{"formula": "Ge-I", "case": "Zn_i center, at the measured lattice, charge +1, spin 1/2, about Td symmetry, nucleus: Ge with 4 Ge at 2.44 to 2.45 Å, 10.11 Å from the atom with the most spin, mean of 12 alike", "xc": "PBEsol on HSE06 geometries", "remark": "probably depends on the cell's size; the isotropic part lacks core polarization", "isotropic ⁷³Ge hyperfine constant [MHz]": -3.81, "uniaxial part (A∥ − A_iso)/2 of the Ge-73 hyperfine tensor [MHz]": -0.11}
{"formula": "rutile GeO2", "sg": "P4_2/mnm", "case": "vanadium atom occupying a Ge lattice site, charge 0, spin 1/2, about D2h symmetry, nucleus: Ge with 6 O at 1.87 to 1.92 Å, 2.89 Å from the atom with the most spin, mean of 2 alike", "xc": "DD-PBE0 on HSE06 geometries", "remark": "the isotropic part lacks core polarization", "isotropic ⁷³Ge hyperfine constant [MHz]": -26.0, "uniaxial part (A∥ − A_iso)/2 of the Ge-73 hyperfine tensor [MHz]": -0.51}